Computed values

compound, system, functional, remark, result
isolated neutral Ne–Bi atom pair, "lowest electronic state found, relative to the separate atoms", scalar-relativistic ωB97M-V, "not checked against measurements; lacks spin-orbit coupling, which matters here", interaction energy at a separation of 2.6 Å 0.441 eV; interaction energy at a separation of 2.8 Å 0.232 eV; interaction energy at a separation of 3 Å 0.120 eV; interaction energy at a separation of 3.25 Å 0.050 eV; interaction energy at a separation of 3.5 Å 0.019 eV
isolated neutral Kr–Sb atom pair, "lowest electronic state found, relative to the separate atoms", scalar-relativistic Hartree-Fock, not checked against measurements, interaction energy at a separation of 0.7 Å 937.9 eV; interaction energy at a separation of 0.8 Å 574.0 eV; interaction energy at a separation of 0.9 Å 357.8 eV; interaction energy at a separation of 1 Å 232.0 eV; interaction energy at a separation of 1.1 Å 156.2 eV; interaction energy at a separation of 1.2 Å 108.0 eV